DFT results

An O atom (bonded to 1 In, 1 Ga and 1 Zn; to 1 In, 1 Ga and 2 Zn without the defect; 3.49 Å from the defect) at interstitial H (charge +1; as a hydroxyl; nearest metals Zn at 2.3 Å, Ga at 2.5 Å, In at 2.6 Å, Zn at 2.8 Å and In at 2.9 Å) in low-density a-InGaZnO4 model with ρ = 5.53 g·cm⁻³ was studied in HSE06 on r2SCAN geometries (remark: such values missed their lab check; a learned potential made the glass), where its quadrupole coupling C_Q of ¹⁷O equals 4.36 MHz.